DFT results

Q: What does rev-vdW-DF2 give for the decomposition of adsorbed SiH₃Cl to adsorbed SiH₃ and adsorbed Cl on silicon-terminated CoSi₂(111) with 16.1 preadsorbed silicon atoms per square nanometer (slab area 1.12 × 10⁻¹⁴ cm² per cell) (remark: this method missed its lab check on clean surfaces' barriers)?
A: The activation barrier from the adsorbed reactant is 0.81 eV, the reverse activation barrier from the separately adsorbed products is 1.76 eV, the energy of the transition state relative to the gas-phase reactant is 0.54 eV and the energy of the transition state less that on the clean surface, both relative to the gas is 0.08 eV.

Task: estimate the one-shot HSE06 on r2SCAN+rVV10 orbitals and geometries result for a free-standing (100) film of 8 cation layers cut from tetragonal (P42/nmc) HfO2 (indexed on a 3.6 × 3.6 × 5.2 Å cell, with 3 × (O added as a peroxide) on each face per 37 Å² cell) (remark: not checked against measurements; it may have no barrier to the lower form; only metastable).
Answer: surface energy (mean of both faces, relative to the crystal and free O2 at 0 K) 2.33 J/m² and energy relative to the bulk monoclinic (P21/c) phase and free O2 at 0 K 824.7 meV per cation

Task: estimate the r2SCAN+rVV10 result for the reaction O-MoCl2(OH)2* + H2O → O-MoCl(OH)3* + HCl (co-reactant's ligand exchange; following O-H* + MoCl5 → O-MoCl4* + HCl and then O-MoCl4* + H2O → O-MoCl3(OH)* + HCl and then O-MoCl3(OH)* + H2O → O-MoCl2(OH)2* + HCl; the grafted Mo is bonded to one O of the surface) on hydroxylated (101) surface of α-cristobalite SiO₂, 4.9 OH nm⁻², all single silanols (slab model with a 1.63 nm² lateral cell) (remark: not checked against measurements).
Answer: adsorption energy before reaction (negative if bound) -0.86 eV and reaction energy (from the separated reactants to the separated products, at the best site found) 0.06 eV

Task: estimate the HSE06-D3(BJ)//r2SCAN+rVV10 result for the reaction N2H4(g) → N2H3* + H* (dissociative adsorption; N2H3 goes to the Ga atom and H to the N atom) at two bonded surface atoms (bare Ga and bare N) on clean GaN(11-20) (1.14 nm² cell) (remark: its k-points omit Γ, so the gap may be too wide).
Answer: calculated gap of the thin slab with its surface states (before the step) 3.96 eV, highest occupied level of the slab (before the step, relative to vacuum) -6.66 eV, lowest unoccupied level of the slab (before the step, relative to vacuum) -2.70 eV, calculated gap of the thin slab with its surface states (at the transition state) 3.34 eV and calculated gap of the thin slab with its surface states (with the products adsorbed) 3.27 eV

Task: estimate the ωB97M-V//ωB97X-D3(BJ) result for loss of Cl⁻ from gaseous Hf(SiH₃)Cl₃⁻ to give Hf(SiH₃)Cl₂ (remark: not checked against measurements).
Answer: dissociation energy at 0 K 3.24 eV

Q: What does vdW-DF2 give for AlHMe2 adsorbed on TiN(111), with a full layer of NH in the places of the next N (coverage 1.08 per nm², reacted: split into AlC2H6 (on N) and H (on N), 1 Al-H bond opened) (remark: not checked against measurements; an idealized termination; counts from the monomer, though the vapour can be largely dimers; other products may be lower)?
A: The reactive adsorption energy from the gas (negative if exothermic) is -0.48 eV.

Task: estimate the a collision-limit estimate on ωB97M-V//PBE0-D3(BJ) result for the gas-phase reaction ReCp(CO)2(PEt3) → ReCp(CO)2 + PEt3 (remark: not checked against measurements).
Answer: log10 of an upper bound on the high-pressure rate constant in s⁻¹ (200 °C) -12.8, log10 of an upper bound on the high-pressure rate constant in s⁻¹ (300 °C) -7.0 and log10 of an upper bound on the high-pressure rate constant in s⁻¹ (400 °C) -3.0

Task: estimate the DFT (PBEsol) result for the band of the C-C stretch of CH bonded to two C (mixed with the bend of CH bonded to two C; the 3rd highest in wavenumber of 3 such; one mode per cell) at the reacting site after the step aniline → NHPh* + H* (aniline dissociates at a bond to H) on Cu(111) with no preadsorbed species (computational cell 0.9 nm² in area) (remark: such values missed their lab check in r2SCAN+rVV10; the product may have lower forms).
Answer: harmonic wavenumber 1009 cm-1